Computed values

Calculations on the 11 O atoms (those within 4 Å of the defect) at an O vacancy holding one H (charge +1; as H on metal; the missing O was bonded to 1 Ga and 3 Zn; nearest metals Ga at 1.7 Å, Zn at 2.0 Å, Zn at 2.3 Å, Zn at 2.6 Å and Ga at 3.8 Å) in low-density a-InGaZnO4 model with ρ = 4.75 g·cm⁻³ with r2SCAN (remark: not checked against measurements; a learned potential made the glass; without the cell's charged background, about 0.2 eV higher per unit of positive charge) yield a mean initial-state O 1s core-level shift (CLS) in binding energy vs. the same atoms without the defect of 0.31 eV.